Relaxed structures from a DFT study of an O vacancy holding one H in amorphous In-Ga-Sn-Zn oxide (In:Ga:Sn:Zn = 2:1:1:2)

They can include metastable forms and reference structures, such as a clean host or a free molecule. Learned potentials proposed many of the starting structures, and made any amorphous part.

A periodic cell (Ga10HIn20O84Sn10Zn20, charge +1), relaxed in r2SCAN:
145
Lattice="12.1197 0 0 0 12.1197 0 0 0 12.1197" pbc="T T T"
Zn 2.217 0.048 0.148
In 7.688 11.095 0.093
Ga 8.847 7.257 0.196
In 1.439 2.974 0.344
O 6.924 7.139 0.257
O 9.039 9.234 0.419
O 4.627 5.34 0.469
Zn 0.17 6.786 0.461
Zn 5.582 8.399 0.647
O 6.978 0.949 0.696
O 4.368 11.784 0.687
Zn 5.043 1.531 0.833
O 11.517 3.03 0.757
O 2.085 6.906 1.166
O 2.251 10.312 1.423
Zn 8.335 2.994 1.471
O 6.881 4.451 1.602
O 9.547 1.378 1.85
O 11.819 8.316 1.758
Ga 0.407 10.049 1.819
O 9.267 6.812 1.925
O 10.97 11.102 1.945
Ga 4.972 4.351 1.998
Zn 2.687 8.48 1.992
O 7.803 10.802 2.148
O 2.073 3.796 2.156
Ga 11.091 4.038 2.188
Ga 9.441 10.008 2.151
O 11.91 5.681 2.334
O 4.698 8.852 2.28
Zn 4.061 10.813 2.313
O 4.78 2.599 2.4
Zn 7.885 0.544 2.618
O 1.131 0.972 2.746
O 9.342 4.148 2.751
Zn 1.91 5.724 2.768
Zn 7.884 5.716 2.815
In 11.066 0.808 3.172
O 4.251 5.574 3.187
Sn 10.844 7.269 3.165
Sn 1.462 2.743 3.718
O 11.55 2.997 3.738
O 9.776 9.045 3.663
O 0.828 10.158 3.77
Zn 4.948 1.411 3.932
O 6.803 7.087 3.871
Sn 4.81 7.605 3.914
O 2.715 7.798 3.863
O 4.046 11.821 3.938
O 7.023 1.264 4.186
O 9.327 11.888 4.301
O 1.788 4.588 4.647
O 9.643 6.449 4.64
In 1.823 11.931 4.598
In 9.763 4.285 4.836
O 7.544 4.593 4.834
O 12.066 7.542 4.773
Zn 8.344 8.057 4.806
O 11.832 0.247 5.086
In 3.855 4.573 5.05
Sn 1.485 8.822 5.221
In 10.646 10.492 5.232
O 2.217 1.815 5.308
O 4.831 2.791 5.317
Zn 6.761 2.955 5.385
O 4.93 8.956 5.425
O 4.807 6.336 5.596
Zn 4.683 10.862 5.617
Ga 6.66 5.987 5.698
Sn 8.093 0.37 5.755
O 2.587 10.482 5.991
O 9.606 2.734 6.214
O 11.312 5.003 6.235
O 9.475 9.028 6.278
O 6.893 10.959 6.349
O 0.005 9.692 6.398
Zn 11.111 1.395 6.454
In 10.8 7.216 6.478
O 7.445 7.393 6.551
In 1.141 4.327 6.688
O 2.127 7.552 6.663
Zn 4.064 7.859 6.744
O 6.985 1.626 6.849
Zn 3.833 2.084 6.996
O 9.688 0.028 7.075
O 4.396 0.124 7.113
O 3.226 4.227 7.063
O 6.324 5.005 7.34
In 7.824 9.319 7.517
O 0.039 2.643 7.634
In 10.343 3.997 7.855
O 9.694 6.217 8.023
Ga 0.005 9.938 8.217
In 2.817 11.233 8.16
O 0.705 11.773 8.236
Zn 7.095 2.892 8.345
O 11.786 7.909 8.307
In 6.198 12.1 8.266
O 1.053 5.546 8.389
Ga 1.533 7.425 8.448
O 5.119 2.993 8.494
Sn 4.552 5.01 8.472
In 7.687 6.142 8.538
O 4.071 7.035 8.473
O 2.655 1.45 8.84
O 1.763 9.397 8.795
O 8.507 4.045 8.982
O 4.793 10.184 9.043
O 7.786 10.835 8.964
Sn 9.4 12.051 9.139
O 7.363 8.102 9.182
O 10.595 10.308 9.216
O 7.859 1.277 9.334
Sn 0.661 1.362 9.276
Zn 10.8 6.754 9.554
O 10.762 1.384 9.674
In 5.389 8.175 9.741
O 11.045 4.638 9.871
O 5.934 5.839 9.904
H 1.064 3.067 10.017
O 3.268 4.569 10.017
Ga 0.893 4.677 9.963
O 5.368 0.65 10.175
In 4.074 2.463 10.217
O 1.555 7.245 10.385
Ga 9.427 4.139 10.636
O 2.743 11.16 10.62
Sn 4.7 11.076 10.926
In 2.007 9.212 10.952
Zn 7.238 1.838 11.053
In 10.596 9.641 11.196
O 5.939 3.251 11.307
O 8.506 5.551 11.337
O 10.591 7.416 11.343
O 9.481 11.69 11.272
O 4.012 8.211 11.376
O 0.64 1.057 11.462
In 3.036 6.152 11.529
O 6.17 9.884 11.541
O 8.987 2.755 11.708
O 1.141 4.981 11.745
Sn 6.481 5.19 11.753
O 0.336 10.009 11.891
In 10.598 1.302 11.972
O 3.191 1.941 12.027

A periodic cell (Ga10HIn20O84Sn10Zn20, charge +1), relaxed in HSE06:
145
Lattice="12.1197 0 0 0 12.1197 0 0 0 12.1197" pbc="T T T"
Zn 2.249 0.126 0.061
In 7.709 11.094 0.115
O 6.938 7.143 0.249
Ga 8.854 7.262 0.201
In 1.428 3 0.338
O 9.058 9.245 0.424
O 4.64 5.347 0.465
Zn 0.19 6.78 0.479
Zn 5.582 8.394 0.644
O 6.975 0.925 0.691
O 4.304 11.813 0.669
Zn 5.046 1.539 0.822
O 11.518 3.029 0.764
O 2.104 6.856 1.17
O 2.265 10.202 1.366
Zn 8.369 3.016 1.463
O 6.892 4.462 1.594
O 9.563 1.373 1.849
O 11.84 8.299 1.772
Ga 0.428 10.032 1.807
O 9.281 6.829 1.931
Ga 4.991 4.358 1.993
Zn 2.689 8.419 2.03
O 10.993 11.079 1.974
O 2.037 3.757 2.173
Ga 11.107 4.026 2.207
Ga 9.463 9.998 2.159
O 7.834 10.799 2.155
O 4.7 8.821 2.291
Zn 4.011 10.794 2.285
O 4.797 2.606 2.388
O 11.907 5.676 2.355
Zn 7.9 0.538 2.623
O 1.112 0.958 2.764
O 9.359 4.154 2.762
Zn 1.915 5.68 2.768
Zn 7.894 5.725 2.805
In 11.072 0.786 3.167
O 4.251 5.551 3.193
Sn 10.854 7.271 3.173
Sn 1.443 2.715 3.735
O 9.788 9.041 3.674
O 11.548 2.983 3.751
O 0.908 10.144 3.751
Zn 4.924 1.405 3.92
O 6.795 7.073 3.87
Sn 4.811 7.593 3.922
O 2.723 7.775 3.904
O 4.031 11.803 3.92
O 7.013 1.24 4.192
O 9.315 11.884 4.322
O 9.656 6.45 4.638
In 1.813 11.916 4.605
O 1.793 4.547 4.667
In 9.761 4.304 4.841
O 7.55 4.584 4.847
O 12.057 7.564 4.785
Zn 8.347 8.048 4.798
O 11.814 0.237 5.083
In 3.853 4.56 5.054
Sn 1.482 8.827 5.229
O 2.226 1.781 5.289
O 4.825 2.785 5.315
In 10.614 10.502 5.267
Zn 6.76 2.934 5.37
O 4.922 8.939 5.422
O 4.809 6.317 5.583
Zn 4.65 10.844 5.606
Ga 6.66 5.981 5.689
Sn 8.058 0.334 5.753
O 2.577 10.48 6.006
O 9.619 2.783 6.229
O 11.321 5.03 6.247
O 9.468 9.028 6.291
O 6.878 10.938 6.349
Zn 11.086 1.414 6.438
O 0 9.716 6.392
In 10.794 7.225 6.48
O 7.447 7.391 6.532
In 1.145 4.36 6.705
O 2.106 7.579 6.688
Zn 4.044 7.831 6.728
O 6.993 1.607 6.849
Zn 3.84 2.077 7.006
O 9.661 0.041 7.07
O 4.394 0.105 7.138
O 3.228 4.246 7.067
O 6.32 5.016 7.339
In 7.808 9.313 7.507
O 0.042 2.663 7.63
In 10.341 4.026 7.847
O 9.676 6.23 8.018
Ga 0.006 9.96 8.213
In 2.814 11.232 8.175
O 0.721 11.786 8.241
Zn 7.104 2.878 8.345
O 11.771 7.924 8.301
In 6.194 12.091 8.275
O 1.058 5.567 8.407
O 5.123 3.002 8.49
Sn 4.565 5.013 8.47
In 7.672 6.15 8.519
O 4.103 7.025 8.463
Ga 1.509 7.452 8.47
O 1.744 9.412 8.819
O 2.646 1.472 8.85
O 7.793 10.839 8.935
O 8.509 4.052 8.971
O 4.804 10.183 9.07
Sn 9.394 12.055 9.133
O 7.329 8.103 9.152
O 10.601 10.331 9.219
O 7.854 1.267 9.343
Sn 0.656 1.38 9.251
Zn 10.774 6.775 9.546
O 10.765 1.37 9.659
In 5.372 8.174 9.727
O 11.026 4.644 9.861
O 5.958 5.83 9.9
H 1.084 3.083 10.003
O 3.306 4.585 10.019
Ga 0.853 4.681 9.96
O 5.354 0.654 10.17
In 4.079 2.486 10.207
O 1.569 7.274 10.404
Ga 9.409 4.143 10.622
O 2.76 11.155 10.602
Sn 4.71 11.086 10.93
In 2.01 9.231 10.989
Zn 7.242 1.836 11.066
In 10.591 9.651 11.186
O 5.951 3.259 11.309
O 10.568 7.436 11.33
O 9.477 11.702 11.268
O 0.636 1.094 11.429
O 8.508 5.536 11.364
O 4.027 8.203 11.365
In 3.045 6.151 11.517
O 6.165 9.925 11.585
O 9.002 2.754 11.7
O 1.137 4.987 11.729
Sn 6.485 5.198 11.748
O 0.316 10.009 11.888
In 10.601 1.315 11.952
O 3.183 1.996 12.005

A periodic cell (Ga10HIn20O84Sn10Zn20, charge -1), relaxed in r2SCAN:
145
Lattice="12.1197 0 0 0 12.1197 0 0 0 12.1197" pbc="T T T"
Zn 2.295 0.028 0.103
In 7.699 11.173 0.113
Zn 0.179 7.347 0.188
Ga 8.796 7.281 0.214
O 6.891 7.121 0.288
O 9.04 9.224 0.44
O 7.053 1.03 0.539
In 1.48 2.828 0.536
O 4.595 5.27 0.5
O 4.452 11.761 0.644
Zn 5.145 1.537 0.714
Zn 5.587 8.426 0.651
O 1.952 6.931 1.152
O 11.648 2.678 1.263
O 2.253 10.292 1.259
Zn 8.298 2.813 1.467
Ga 10.809 4.408 1.542
O 6.89 4.393 1.574
O 9.496 1.212 1.806
Ga 0.449 10.009 1.836
O 9.289 6.723 1.899
O 11.775 8.304 1.86
O 11.036 11.069 1.923
Ga 4.97 4.3 2.035
Zn 2.67 8.452 2.05
O 7.821 10.772 2.147
Ga 9.487 9.991 2.154
O 4.847 2.528 2.322
O 2.178 3.773 2.288
O 4.649 8.86 2.258
Zn 4.04 10.817 2.266
O 9.347 4.02 2.723
O 11.826 5.503 2.657
Zn 1.695 5.678 2.698
Zn 7.977 0.43 2.802
O 1.239 0.983 2.789
Zn 7.892 5.61 2.867
In 11.132 0.879 3.079
O 4.321 5.549 3.205
Sn 10.828 7.202 3.217
O 6.804 7.129 3.639
O 9.746 9.03 3.684
O 1.115 10.072 3.662
Sn 1.385 2.758 3.817
Zn 4.956 1.41 3.889
Sn 4.857 7.575 3.888
O 2.742 7.705 3.877
O 4.076 11.807 3.906
O 7.025 1.345 4.179
O 11.541 2.718 4.258
O 9.324 11.966 4.319
O 9.611 6.393 4.646
Zn 8.284 8.07 4.646
In 1.869 11.899 4.599
O 1.701 4.594 4.726
In 9.892 4.163 4.751
O 12.045 7.517 4.822
O 7.535 4.652 4.87
O 11.869 0.089 4.995
In 3.777 4.648 5.046
O 4.753 2.837 5.238
Sn 1.493 8.779 5.213
Zn 6.679 3.024 5.298
O 2.201 1.779 5.388
O 4.931 8.965 5.384
In 10.543 10.569 5.404
O 4.853 6.344 5.602
Zn 4.74 10.87 5.59
Sn 8.225 0.642 5.814
Ga 6.699 5.998 5.838
O 2.63 10.444 6
Zn 11.252 1.532 6.145
O 9.459 2.526 6.086
O 7.383 7.595 6.296
O 7.009 11.094 6.348
O 11.175 4.897 6.352
O 9.545 9.018 6.375
O 0.06 9.726 6.359
In 10.702 7.166 6.481
O 2.143 7.508 6.635
In 1.066 4.316 6.736
Zn 4.071 7.863 6.713
O 6.858 1.709 6.81
Zn 3.772 2.063 6.916
O 4.416 0.103 7.084
O 3.186 4.274 7.054
O 9.77 12.101 7.054
O 6.315 5.161 7.475
In 7.805 9.306 7.47
O 12.097 2.601 7.604
In 10.243 3.884 8.004
O 9.633 6.257 8.066
In 2.863 11.187 8.125
Ga 0.057 9.86 8.188
In 6.257 12.104 8.2
Zn 7.026 2.938 8.276
O 11.841 7.87 8.262
O 0.774 11.689 8.275
O 5.064 3.029 8.446
O 1.074 5.52 8.434
Ga 1.594 7.366 8.445
Sn 4.492 5.029 8.476
O 3.943 7.043 8.479
O 2.65 1.448 8.785
O 1.823 9.309 8.799
O 8.431 3.97 8.932
In 7.752 5.991 8.891
O 4.801 10.122 9.022
O 7.819 10.772 8.977
O 7.283 8.021 9.078
Sn 9.433 12.008 9.092
O 7.887 1.225 9.231
Sn 0.662 1.315 9.237
O 10.65 10.29 9.178
Zn 10.846 6.732 9.506
O 10.786 1.324 9.672
In 5.353 8.114 9.723
H 0.998 3.002 9.937
O 11.082 4.681 9.918
O 3.228 4.54 10.015
Ga 0.932 4.617 10.012
O 5.796 5.867 9.998
O 5.35 0.639 10.072
In 4.057 2.436 10.167
O 1.488 7.181 10.477
O 2.792 11.143 10.576
Zn 7.434 2.021 10.913
In 2.113 9.189 10.932
Sn 4.766 11.069 10.87
O 8.441 5.636 11.15
In 10.529 9.668 11.141
O 5.956 3.239 11.238
O 10.514 7.458 11.273
O 9.514 11.658 11.251
Ga 9.935 4.497 11.423
O 4.01 8.162 11.386
O 0.661 0.988 11.455
O 6.223 9.886 11.54
In 2.984 6.062 11.607
O 9.108 2.811 11.689
O 1.23 4.741 11.808
Sn 6.454 5.159 11.785
O 0.309 9.602 11.873
In 10.629 1.298 11.971
O 3.229 1.891 12.004

A periodic cell (Ga10HIn20O84Sn10Zn20, charge -1), relaxed in HSE06:
145
Lattice="12.1197 0 0 0 12.1197 0 0 0 12.1197" pbc="T T T"
Zn 2.304 0.024 0.086
In 7.717 11.186 0.132
Ga 8.807 7.285 0.216
Zn 0.175 7.39 0.199
O 6.908 7.123 0.277
O 9.064 9.229 0.446
O 7.046 1.024 0.547
In 1.477 2.825 0.512
O 4.605 5.284 0.487
Zn 5.6 8.432 0.633
O 4.417 11.764 0.638
Zn 5.132 1.533 0.723
O 1.958 6.922 1.118
O 11.65 2.688 1.229
O 2.234 10.283 1.3
Zn 8.321 2.825 1.468
Ga 10.812 4.412 1.544
O 6.892 4.412 1.559
O 9.509 1.213 1.824
O 9.299 6.737 1.904
O 11.797 8.309 1.899
Ga 0.457 10.011 1.896
O 11.041 11.058 1.931
Ga 4.984 4.32 2.024
Zn 2.68 8.429 2.029
O 7.843 10.771 2.149
O 4.653 8.847 2.248
Ga 9.498 9.979 2.162
O 4.858 2.551 2.318
O 2.144 3.734 2.285
Zn 4.024 10.811 2.27
O 11.827 5.516 2.65
Zn 1.688 5.635 2.624
O 9.353 4.03 2.727
Zn 7.997 0.418 2.827
O 1.203 0.971 2.816
Zn 7.897 5.614 2.86
In 11.126 0.862 3.101
O 4.287 5.547 3.193
Sn 10.833 7.201 3.23
O 6.777 7.12 3.629
O 9.741 9.015 3.686
O 1.086 10.094 3.709
Sn 1.361 2.743 3.82
Zn 4.953 1.422 3.885
Sn 4.842 7.58 3.882
O 2.746 7.755 3.882
O 4.064 11.816 3.905
O 7.026 1.328 4.195
O 11.527 2.719 4.244
O 9.319 11.944 4.347
O 9.621 6.383 4.645
Zn 8.268 8.058 4.612
In 1.848 11.907 4.623
O 1.701 4.558 4.737
In 9.879 4.155 4.753
O 12.03 7.535 4.84
O 7.528 4.654 4.873
O 11.851 0.1 5.018
In 3.77 4.639 5.037
O 4.76 2.846 5.239
Sn 1.482 8.789 5.223
Zn 6.691 3.012 5.311
O 2.2 1.775 5.373
O 4.929 8.96 5.374
In 10.542 10.578 5.439
O 4.847 6.335 5.573
Zn 4.697 10.863 5.584
Sn 8.218 0.631 5.826
Ga 6.691 6.007 5.826
O 9.429 2.51 6.045
O 2.62 10.453 6.008
Zn 11.215 1.543 6.16
O 11.167 4.885 6.349
O 7.393 7.601 6.27
O 9.558 9.027 6.398
O 0.065 9.746 6.373
O 7.024 11.091 6.367
In 10.684 7.173 6.48
O 2.135 7.523 6.631
In 1.067 4.299 6.733
Zn 4.062 7.843 6.689
O 6.862 1.688 6.827
Zn 3.794 2.066 6.922
O 3.192 4.282 7.047
O 4.416 0.088 7.109
O 9.762 12.115 7.074
O 6.305 5.187 7.467
In 7.808 9.304 7.458
O 12.084 2.609 7.616
In 10.258 3.934 8.013
O 9.627 6.27 8.066
In 2.862 11.188 8.135
Ga 0.061 9.864 8.198
In 6.264 12.086 8.209
Zn 7.039 2.907 8.299
O 11.839 7.871 8.255
O 0.792 11.69 8.304
O 5.071 3.036 8.446
O 1.072 5.506 8.415
Ga 1.58 7.358 8.43
Sn 4.499 5.025 8.465
O 3.96 7.029 8.456
O 2.64 1.463 8.801
O 1.824 9.308 8.788
O 8.439 3.981 8.894
In 7.742 5.991 8.876
O 7.256 8.016 9.04
O 4.804 10.116 9.043
O 7.836 10.766 8.967
Sn 9.434 12.004 9.104
Sn 0.663 1.318 9.242
O 10.667 10.301 9.206
O 7.887 1.209 9.259
Zn 10.836 6.754 9.507
O 10.798 1.297 9.685
In 5.338 8.104 9.692
H 0.985 3.005 9.942
O 11.081 4.7 9.92
O 3.249 4.542 10
Ga 0.923 4.629 10.002
O 5.804 5.869 9.99
O 5.337 0.63 10.064
In 4.062 2.443 10.16
O 1.521 7.162 10.437
O 2.802 11.113 10.584
Zn 7.438 2.018 10.939
In 2.124 9.164 10.899
Sn 4.77 11.069 10.875
O 8.437 5.636 11.136
O 5.971 3.258 11.223
In 10.548 9.684 11.161
O 10.508 7.472 11.275
O 9.521 11.662 11.268
O 0.668 0.991 11.45
Ga 9.932 4.51 11.425
O 4.022 8.167 11.363
In 2.995 6.051 11.58
O 6.232 9.929 11.568
O 9.121 2.814 11.693
O 1.258 4.729 11.789
Sn 6.459 5.17 11.772
O 0.33 9.536 11.862
In 10.636 1.309 11.97
O 3.23 1.907 11.989

A periodic cell (Ga10In20O85Sn10Zn20), relaxed in r2SCAN:
145
Lattice="12.1197 0 0 0 12.1197 0 0 0 12.1197" pbc="T T T"
In 7.659 11.092 0.115
In 1.399 2.947 0.209
O 6.929 7.122 0.229
Ga 8.843 7.228 0.188
Zn 2.171 12.112 0.226
O 9.021 9.214 0.436
O 4.643 5.366 0.493
Zn 0.197 6.747 0.489
Zn 5.587 8.378 0.627
O 6.983 0.959 0.73
O 11.489 3.032 0.694
O 4.456 11.733 0.709
Zn 5.018 1.533 0.818
O 2.137 6.914 1.19
Zn 8.32 2.944 1.449
O 2.243 10.339 1.479
O 6.877 4.421 1.611
O 11.824 8.258 1.757
Ga 0.394 10.003 1.812
O 9.558 1.339 1.852
O 9.272 6.776 1.916
O 10.958 11.054 1.943
Ga 4.972 4.337 1.997
Zn 2.704 8.499 1.997
O 2.029 3.753 2.069
Ga 9.419 9.977 2.149
Ga 11.1 3.999 2.156
O 7.783 10.781 2.168
O 4.725 8.832 2.273
Zn 4.12 10.792 2.321
O 4.756 2.589 2.413
O 11.919 5.637 2.361
Zn 7.895 0.524 2.638
O 1.14 0.912 2.735
O 9.35 4.103 2.732
Zn 1.935 5.662 2.719
Zn 7.901 5.668 2.808
In 11.076 0.772 3.17
O 4.221 5.548 3.189
Sn 10.847 7.221 3.163
O 9.772 9 3.648
Sn 1.482 2.708 3.66
O 11.566 2.951 3.7
O 0.767 10.119 3.781
Zn 4.965 1.4 3.939
O 6.807 7.049 3.855
Sn 4.816 7.581 3.906
O 2.737 7.832 3.872
O 4.069 11.805 3.934
O 7.043 1.256 4.202
O 9.342 11.857 4.302
O 1.794 4.541 4.622
O 9.647 6.405 4.632
In 1.832 11.903 4.566
In 9.783 4.228 4.814
O 7.561 4.563 4.823
O 12.075 7.51 4.774
Zn 8.349 8.02 4.796
O 11.846 0.212 5.079
In 3.851 4.546 5.062
Sn 1.489 8.804 5.224
In 10.682 10.439 5.176
O 2.23 1.791 5.262
O 4.841 2.771 5.334
Zn 6.771 2.939 5.409
O 4.968 8.94 5.41
O 4.815 6.313 5.583
Zn 4.726 10.841 5.596
Ga 6.668 5.958 5.677
Sn 8.134 0.374 5.771
O 2.593 10.466 5.963
O 9.615 2.663 6.179
O 11.315 4.948 6.219
O 9.496 8.991 6.255
O 6.939 10.941 6.329
O 0.01 9.665 6.396
Zn 11.16 1.323 6.49
In 10.807 7.171 6.463
O 7.442 7.37 6.533
In 1.146 4.27 6.695
O 2.157 7.544 6.664
Zn 4.099 7.857 6.736
O 6.996 1.609 6.863
Zn 3.857 2.039 7.007
O 9.703 0.004 7.096
O 4.445 0.079 7.058
O 3.231 4.22 7.074
O 6.338 4.958 7.313
In 7.855 9.308 7.495
O 0.037 2.613 7.635
In 10.339 3.935 7.84
O 9.687 6.177 7.981
In 2.807 11.245 8.114
Ga 12.106 9.945 8.209
O 0.649 11.776 8.199
O 11.768 7.894 8.296
In 6.196 12.069 8.269
Zn 7.071 2.861 8.372
O 1.044 5.536 8.37
O 4.176 7.038 8.448
Ga 1.508 7.414 8.418
O 5.099 2.967 8.512
Sn 4.588 5.003 8.475
In 7.691 6.118 8.508
O 2.696 1.287 8.745
O 1.751 9.419 8.76
O 8.505 4.009 8.97
O 4.788 10.184 9.042
O 7.788 10.811 8.951
O 7.408 8.087 9.16
O 10.584 10.284 9.226
Sn 9.396 12.034 9.153
O 7.84 1.244 9.345
Sn 0.669 1.327 9.321
Zn 10.737 6.758 9.528
O 10.746 1.364 9.681
In 5.439 8.188 9.743
O 10.993 4.645 9.847
O 6.01 5.812 9.886
Ga 0.794 4.745 9.982
O 3.399 4.628 10.057
O 5.353 0.65 10.175
In 3.941 2.45 10.19
O 1.266 3.01 10.188
O 1.611 7.255 10.32
Ga 9.412 4.085 10.636
O 2.735 11.142 10.671
In 2.019 9.201 10.906
Sn 4.692 11.075 10.928
Zn 7.179 1.812 11.049
In 10.581 9.627 11.209
O 5.897 3.227 11.336
O 10.531 7.422 11.303
O 9.454 11.648 11.278
O 8.511 5.483 11.385
O 4.034 8.201 11.362
O 0.562 0.849 11.541
In 3.041 6.155 11.525
O 6.181 9.864 11.505
O 8.962 2.693 11.692
Sn 6.477 5.156 11.749
O 1.069 5.116 11.757
O 0.341 9.9 11.907
In 10.595 1.252 11.978
O 3.192 1.854 12.046

A periodic cell (Ga10HIn20O84Sn10Zn20, charge +1), relaxed in r2SCAN:
145
Lattice="12.1197 0 0 0 12.1197 0 0 0 12.1197" pbc="T T T"
In 7.682 11.044 0.085
Ga 8.87 7.263 0.196
Zn 2.189 12.113 0.171
O 6.939 7.165 0.263
In 1.451 2.908 0.352
O 4.623 5.324 0.441
Zn 0.181 6.832 0.404
O 9.055 9.237 0.419
Zn 5.545 8.376 0.634
O 6.917 0.878 0.678
O 4.316 11.727 0.706
O 11.511 3.031 0.772
Zn 4.994 1.449 0.894
O 2.074 6.847 1.128
Zn 8.358 3.047 1.494
O 2.237 10.282 1.489
O 6.884 4.478 1.611
O 11.859 8.32 1.778
Ga 0.394 10.066 1.847
O 9.511 1.39 1.874
O 9.279 6.828 1.924
O 10.958 11.12 1.942
Ga 4.975 4.352 1.982
Zn 2.643 8.423 1.98
O 2.079 3.749 2.155
Ga 11.114 4.052 2.19
Ga 9.432 10.028 2.158
O 7.783 10.79 2.151
O 11.929 5.693 2.344
O 4.665 8.817 2.269
Zn 4.056 10.76 2.345
O 4.802 2.598 2.403
Zn 7.843 0.547 2.577
O 9.365 4.185 2.746
Zn 1.905 5.671 2.721
O 1.114 0.952 2.752
Zn 7.885 5.748 2.819
In 11.05 0.827 3.184
O 4.228 5.567 3.17
Sn 10.855 7.279 3.165
Sn 1.459 2.719 3.729
O 11.552 3.005 3.749
O 9.783 9.053 3.652
O 0.753 10.173 3.83
Zn 4.947 1.411 3.938
O 6.788 7.112 3.86
Sn 4.787 7.594 3.91
O 2.69 7.811 3.878
O 4.083 11.8 3.949
O 7.033 1.248 4.179
O 9.349 11.86 4.304
O 1.788 4.581 4.637
O 9.629 6.482 4.623
In 1.831 11.926 4.603
In 9.765 4.332 4.823
O 7.544 4.627 4.799
O 12.027 7.603 4.811
Zn 8.348 8.094 4.777
In 3.854 4.56 5.039
O 11.844 0.294 5.099
O 2.34 1.786 5.238
In 10.724 10.487 5.193
O 4.912 2.825 5.3
Sn 1.479 8.813 5.259
Zn 6.856 2.952 5.356
O 4.912 8.931 5.433
O 4.802 6.325 5.584
Zn 4.743 10.844 5.607
Sn 8.096 0.333 5.74
Ga 6.67 6.02 5.677
O 2.62 10.454 5.984
O 9.546 2.79 6.193
O 11.289 5.081 6.22
O 9.508 9.072 6.271
O 6.873 10.938 6.333
Zn 11.071 1.446 6.433
In 10.755 7.253 6.503
O 7.483 7.422 6.515
O 0.062 9.79 6.457
In 1.124 4.467 6.671
O 2.083 7.498 6.698
Zn 4.032 7.829 6.74
O 6.978 1.591 6.833
Zn 4.059 2.054 6.927
O 9.679 0.074 7.086
O 3.228 4.262 7.063
O 4.393 0.096 7.156
O 6.358 5.056 7.316
O 12.116 2.717 7.533
In 7.84 9.319 7.501
In 10.324 4.034 7.831
O 9.698 6.225 8.05
In 2.855 11.095 8.12
Zn 7.146 2.864 8.326
O 11.771 7.921 8.322
Ga 0.043 10.013 8.265
In 6.216 12.087 8.284
Sn 4.606 5.034 8.434
O 0.872 11.907 8.412
H 2.588 2.821 8.461
O 5.198 3.014 8.468
O 1.027 5.477 8.5
O 4.085 7.042 8.476
Ga 1.476 7.372 8.499
In 7.702 6.155 8.551
O 2.741 1.89 8.701
O 1.761 9.373 8.806
O 7.81 10.83 8.949
O 8.498 4.045 8.977
O 4.793 10.178 9.042
Sn 9.404 12.071 9.147
O 7.371 8.12 9.166
O 10.637 10.362 9.235
O 7.837 1.263 9.349
Sn 0.624 1.58 9.36
Zn 10.868 6.702 9.58
O 10.717 1.401 9.716
In 5.401 8.174 9.746
Ga 0.79 4.3 9.935
O 10.993 4.612 9.883
O 5.968 5.87 9.901
O 3.389 4.549 9.989
O 5.344 0.653 10.16
In 4.265 2.571 10.308
O 1.505 7.275 10.441
Ga 9.39 4.109 10.639
O 2.748 11.173 10.602
Sn 4.694 11.086 10.931
In 2.026 9.217 10.972
Zn 7.281 1.805 11.096
In 10.618 9.66 11.205
O 6.059 3.292 11.289
O 8.522 5.558 11.346
O 9.465 11.683 11.285
O 10.617 7.427 11.354
O 4.002 8.186 11.365
In 2.995 6.085 11.463
O 6.147 9.865 11.524
O 0.632 1.019 11.586
O 8.98 2.743 11.741
O 1.182 4.862 11.651
Sn 6.498 5.232 11.759
O 0.355 10.023 11.912
In 10.594 1.285 12.015
O 3.243 1.921 11.996
